DFT results

| compound | symmetry | method | E_form [eV atom⁻¹] | expt. |
|---|---|---|---|---|
| LiRhZr2S6 | R-3 | r²SCAN+rVV10 | -1.4 | - |
| WC-type NbN | - | r2SCAN meta-GGA | -1.3 | NbN (phase not stated): formation enthalpy = -235.1 kJ/mol (298 K) |